Simulation summary

Calculations on the etch step (*Si)2(*SiH)SiH + H2O2(g) → (*Si)(*SiH)SiH(OH) + *Si(OH) (H2O2 breaking the Si-Si back bond; biaxially strained by +2%) on Si(100)-(2×1), with one H on each dimer atom (1.23 nm² cell) with r2SCAN+rVV10 yield a new Si-O bond length in the product, shorter of two of 1.68 Å and a product Si-O bond length, longer of two newly formed bonds of 1.70 Å.
With harmonic transition-state theory on optB88-vdW//rev-vdW-DF2, we obtain for the dissociation of Al(C2H5)3* into Al(C2H5)2* and C2H5* on the Al/Co-terminated CoAl(110) surface precovered with 17.6 Co atoms per nm² (supercell area of 0.91 nm²) (remark: the same calculation in rev-vdW-DF2 missed its lab check on clean surfaces' barriers; the barrier may be far too high, as the path may not begin at the reactant's lowest pose; the barrier may be far too high, as the top wasn't joined to the reactant; the barrier may be too low, as DFT didn't follow the whole path; no saddle, as the path falls straight to the products; may be too fast, as any rise to the separated fragments isn't counted) a log10 of the reactive sticking coefficient at 300 °C of 0.0.